{"formula": "an adlayer of atomic Cl on Ir(111)", "case": "1.03 nm² cell", "xc": "rev-vdW-DF2", "Φ at 15.5 adsorbates per nm² [eV]": 5.05, "mean atoms-in-molecules (Bader) net charge per adsorbate at 15.5 per square nanometre [e]": -0.17}
{"formula": "coherent epitaxial Al film on Ru(0001)", "case": "1 monolayer", "xc": "r2SCAN+rVV10", "WF [eV]": 4.41, "minimum interatomic distance between the first monolayer and substrate Ru [angstrom]": 2.63, "magnitude of the topmost atomic layer's Hirshfeld magnetic moment per atom (spin only) [μB]": 0.00}
{"formula": "CN adlayer on Si-terminated MnP-type RhSi(011) (b < a < c)", "case": "1.58 nm² cell", "xc": "rev-vdW-DF2", "Φ at 10.1 adsorbates per nm² [eV]": 8.72, "mean atoms-in-molecules (Bader) net charge per adsorbate at 10.1 per square nanometre [e]": -0.67}
{"formula": "titanium aluminide", "sg": "P4/mmm", "case": "unsupported (001) film with a thickness of 1.02 nm, made, indices of the four-atom cell, 5 atomic layers, both faces Al-terminated", "xc": "DFT-r2SCAN", "remark": "this method missed its lab check on elements' work functions", "work function Φ [eV]": 4.09}
{"formula": "cobalt disilicide", "sg": "Fm-3m", "case": "unsupported (100) film with a thickness of 1.24 nm, made, 9 atomic layers, both faces Si-terminated", "xc": "RPBE on rescaled r2SCAN geometries", "remark": "this method missed its lab check on elements' work functions", "work function Φ [eV]": 4.70}
{"formula": "ruthenium", "sg": "P63/mmc", "case": "free-standing [10-10] NW (diameter 0.61 nm), 10 atoms per repeat", "xc": "DFT-r2SCAN", "remark": "this method missed its lab check on elements' work functions; magnetic here, unlike the bulk, perhaps spuriously", "work function Φ [eV]": 4.26}
{"formula": "Li single atom on defective free-standing graphene with one C vacancy", "case": "where it lands, in a periodic sheet of 71 atoms", "xc": "r2SCAN+rVV10", "φ on the metal-atom side [eV]": 3.69}
{"formula": "aluminum", "sg": "Fm-3m", "case": "unsupported (110) film with a thickness of 1.83 nm, made, 13 atomic layers", "xc": "PBEsol on rescaled r2SCAN geometries", "remark": "this method missed its lab check on elements' work functions", "work function Φ [eV]": 4.12}
{"formula": "layer of NH2 adsorbed on the silicon-terminated (021) face of C49-TiSi2 (indexed with a < c < b)", "case": "1.36 nm² cell", "xc": "rev-vdW-DF2", "remark": "the surface itself rearranges", "Φ at 11.1 adsorbates per nm² [eV]": 2.27, "mean atoms-in-molecules (Bader) net charge per adsorbate at 11.1 per square nanometre [e]": -0.78, "Φ at 11.8 adsorbates per nm² [eV]": 2.47, "mean atoms-in-molecules (Bader) net charge per adsorbate at 11.8 per square nanometre [e]": -0.78, "Φ at 12.5 adsorbates per nm² [eV]": 2.27, "mean atoms-in-molecules (Bader) net charge per adsorbate at 12.5 per square nanometre [e]": -0.78}
{"formula": "NH2 on Si-terminated t-WSi2(112)", "case": "1.24 nm² cell", "xc": "rev-vdW-DF2", "remark": "the surface itself rearranges", "Φ at 4.8 adsorbates per nm² [eV]": 3.34, "mean atoms-in-molecules (Bader) net charge per adsorbate at 4.8 per square nanometre [e]": -0.75, "Φ at 6.4 adsorbates per nm² [eV]": 3.06, "mean atoms-in-molecules (Bader) net charge per adsorbate at 6.4 per square nanometre [e]": -0.75, "Φ at 7.2 adsorbates per nm² [eV]": 2.94, "mean atoms-in-molecules (Bader) net charge per adsorbate at 7.2 per square nanometre [e]": -0.76}
{"formula": "coherent epitaxial Zr film on Ta(100)", "case": "1 monolayer", "xc": "r2SCAN+rVV10", "WF [eV]": 3.77, "minimum interatomic distance between the first monolayer and substrate Ta [angstrom]": 2.91, "Bader partial charge per atom in the first layer [e]": 0.50, "magnitude of the topmost atomic layer's Hirshfeld magnetic moment per atom (spin only) [μB]": 0.22, "εd − EF (top layer) [eV]": 1.56}
{"formula": "copper dialuminide", "sg": "I4/mcm", "case": "unsupported (110) film with a thickness of 1.98 nm, made, 19 atomic layers, both faces Al-terminated and cut 0.77 Å above the next Cu layer", "xc": "DFT-r2SCAN", "remark": "this method missed its lab check on elements' work functions", "work function Φ [eV]": 4.40}
{"formula": "initially bare Ni(100), after adsorbing 12.5 S per nm²", "case": "0.96 nm² cell", "xc": "rev-vdW-DF2//r2SCAN+rVV10", "remark": "a rebuilt layer, which a real surface needn't reach; its electronic state is in doubt; r2SCAN+rVV10 missed its lab check on level shifts; this coverage is unstable against its neighbours, or a lower structure was missed", "Φ [eV]": 5.43, "Φ(modified) − Φ(unmodified) [eV]": 0.24}
{"formula": "one gallium atom on free-standing graphene with a six-atom hole (one ring) whose 6 rim atoms each carry one hydrogen atom", "case": "where it lands, in a periodic sheet of 72 atoms", "xc": "r2SCAN+rVV10", "φ on the metal-atom side [eV]": 3.87}
{"formula": "pseudomorphic Os on Pt(111)", "case": "3 monolayers", "xc": "r2SCAN+rVV10", "remark": "the slab's magnetism may be an artefact", "WF [eV]": 5.38, "minimum interatomic distance between the first monolayer and substrate Pt [angstrom]": 2.73, "Bader partial charge per atom in the first layer [e]": 0.11, "magnitude of the topmost atomic layer's Hirshfeld magnetic moment per atom (spin only) [μB]": 0.00, "εd − EF (top layer) [eV]": -1.62}
{"formula": "pseudomorphic W on Rh(100)", "case": "2 monolayers", "xc": "r2SCAN+rVV10", "WF [eV]": 4.88, "minimum interatomic distance between the first monolayer and substrate Rh [angstrom]": 2.67, "Bader partial charge per atom in the first layer [e]": 0.51, "magnitude of the topmost atomic layer's Hirshfeld magnetic moment per atom (spin only) [μB]": 0.00, "εd − EF (top layer) [eV]": -0.09}
{"formula": "molybdenum phosphide", "sg": "P-6m2", "case": "unsupported (10-10) film with a thickness of 1.12 nm, made, 8 atomic layers, unlike faces with the top one P-terminated", "xc": "RPBE on rescaled r2SCAN geometries", "remark": "this method missed its lab check on elements' work functions", "WF (avg. of top and bottom faces) [eV]": 4.63}
{"formula": "one lithium atom on an unsupported 1H-TaS2 monolayer with a pair of sulfur vacancies stacked directly above one another in the two faces", "case": "where it lands, in a periodic sheet of 46 atoms", "xc": "rev-vdW-DF2", "φ on the metal-atom side [eV]": 5.39}
{"formula": "RhAl", "sg": "Pm-3m", "case": "free-standing 3.13 nm thick (100) film, 21 atomic layers, both faces Al-terminated", "xc": "PBEsol on rescaled r2SCAN geometries", "remark": "this method missed its lab check on elements' work functions", "work function Φ [eV]": 4.10}
{"formula": "silver (100) surface, bare before adsorption, with 0.8 × 10¹⁴ Cl atoms/cm² adsorbed", "case": "1.33 nm² cell", "xc": "r2SCAN+rVV10", "remark": "this method missed its lab check on level shifts", "Φ [eV]": 4.53, "Φ(modified) − Φ(unmodified) [eV]": 0.25}
{"formula": "single Mn atom on a pristine graphene monolayer without a substrate", "case": "where it lands, in a periodic sheet of 72 atoms", "xc": "r2SCAN+rVV10", "φ on the metal-atom side [eV]": 3.60}
{"formula": "amidinate adlayer of MeC(NMe)2 on NiAl(110) terminated by both Al and Ni", "case": "1.64 nm² cell, Me-amd: N,N'-dimethylacetamidinate", "xc": "rev-vdW-DF2", "Φ at 0.6 adsorbates per nm² [eV]": 4.04, "mean atoms-in-molecules (Bader) net charge per adsorbate at 0.6 per square nanometre [e]": -0.88, "Φ at 1.2 adsorbates per nm² [eV]": 3.49, "mean atoms-in-molecules (Bader) net charge per adsorbate at 1.2 per square nanometre [e]": -0.91, "Φ at 1.8 adsorbates per nm² [eV]": 3.06, "mean atoms-in-molecules (Bader) net charge per adsorbate at 1.8 per square nanometre [e]": -0.93}
{"formula": "initially bare NiSi(010) surface (Pnma, shortest axis b) at an adsorbed H coverage of 28.3 nm⁻²", "case": "1.13 nm² cell", "xc": "r2SCAN+rVV10", "remark": "a rebuilt layer, which a real surface needn't reach; the starting surface has a lower form", "Φ [eV]": 4.57, "Φ(modified) − Φ(unmodified) [eV]": -0.22}
{"formula": "CH3C adsorbed on Rh(211)", "case": "1.07 nm² cell", "xc": "rev-vdW-DF2", "Φ at 5.6 adsorbates per nm² [eV]": 3.80, "mean atoms-in-molecules (Bader) net charge per adsorbate at 5.6 per square nanometre [e]": -0.30, "Φ at 7.5 adsorbates per nm² [eV]": 3.52, "mean atoms-in-molecules (Bader) net charge per adsorbate at 7.5 per square nanometre [e]": -0.30, "Φ at 8.4 adsorbates per nm² [eV]": 3.32, "mean atoms-in-molecules (Bader) net charge per adsorbate at 8.4 per square nanometre [e]": -0.28}